Li2MgCdAs2 (P-4m2)
functional: DFT-PBEsol
C44: 36.86 GPa
Poisson's ratio (Voigt–Reuss–Hill average): 0.221
longitudinal wave speed c_L in a polycrystal: 4.813 km s⁻¹
isotropic aggregate V_S: 2.881 km s⁻¹
Debye temperature Θ_D from the average sound velocity: 350.8 K